Calculated properties

We ran TASK on AlB6Sb7 (space group R3) and found that its theoretical direct band gap is 2.293 eV.